Formula, Space group, Functional, Formation energy [eV per atom]
orthorhombic TiPtF₇, No. 68, r2SCAN+rVV10, -2.46